First-principles data

Crystal & Case & Method & E$_{vac}$ − E$_{CBM}$ [eV] \\
\hline
luzonite-type In$_{0.25}$Ga$_{0.75}$As (110) & terminated by InGaAs$_{2}$ over Ga$_{2}$As$_{2}$, from the bulk band edges & HSE06 & 4.18 \\